KLaTi2O6 (C2/m), +1% uniaxial strain along [010]
functional: DFT (PBEsol)
wavenumber of the lowest-lying optical phonon at the Brillouin zone centre (negative if imaginary): 32.78 cm-1
average high-frequency dielectric constant: 3.752
static refractive index n(0) averaged over directions: 1.937

Ga₂Ge (C2/m, no. 12)
functional: PET-OMAD-S (machine-learned potential)
wavenumber of the lowest-lying optical phonon at the Brillouin zone centre (negative if imaginary): 30.08 cm-1

VZrSnSe₆ (R3, no. 146)
functional: DFT (PBEsol)
remark: doubtful: it includes the strain energy of another functional's geometry
formation enthalpy: -0.7 eV per atom

CdHg4S4Se (R3m)
functional: Stillinger-Weber (force field)
Voigt–Reuss–Hill shear modulus: 25.67 GPa
modulus of elasticity (Hill average): 68.00 GPa
second-order elastic constant C11: 101.5 GPa
second-order elastic constant C12: 49.19 GPa
second-order elastic constant C13: 43.92 GPa
second-order elastic constant C33: 104.6 GPa